AM05 predicts that strontium calcium hafnium oxide (SrCaHf2O6) (No. 225) (fixed SrCaTi2O6 cell) has an effective mass of electrons of 0.41 m_e. vdW-DF2 gives tungsten molybdenum sulfide (WMo2S6) (No. 8) (+1.5% (001) biaxial strain) (remark: doubtful) an effective mass of electrons of 0.63 m_e. DFT (PBEsol) predicts that Ga4SeS3 (No. 6) (remark: doubtful) has an effective mass of electrons of 0.36 m_e. DFT (PBEsol) gives Rb2KFeF6 (Fm-3m) (remark: doubtful) an effective mass of electrons of 8.91 m_e. DFT-LDA gives WMoTeSe3 (No. 1) (remark: doubtful) an effective mass of electrons of 0.55 m_e. DFT-LDA gives spinel CdY2Se4 (Fd-3m) an effective mass of electrons of 0.13 m_e. DFT (PBE) predicts that GeSiO4 (No. 69) (under an applied pressure of 12 GPa) has an effective mass of electrons of 0.57 m_e. rev-vdW-DF2 gives Mg3GeO4 (No. 8) an effective mass of electrons of 0.46 m_e. revTPSS gives lanthanum yttrium aluminum oxide (LaYAl2O6) (No. 121) an effective mass of electrons of 0.59 m_e. r2SCAN meta-GGA gives a sheet of PbSe an effective mass of electrons of 0.14 m_e. revPBE gives tin hafnium titanium oxide (Sn2HfTiO6) (No. 38) (+2.4% strain applied along the [001] axis) an effective mass of electrons of 1.03 m_e. DFT-LDA gives Mo2SSe3 (Imm2) an effective mass of electrons of 0.54 m_e.